Computed values

Within r2SCAN, the Ba-Al compound Ba₃Al (Cmcm) is found to have a first-neighbor distance r(Ba–Al) of 3.55 Å.

Within r2SCAN, Nb10Si7 (P-31m) is found to have a first-neighbor distance r(Nb–Si) of 2.46 Å and a shortest Nb–Nb bond length of 2.66 Å.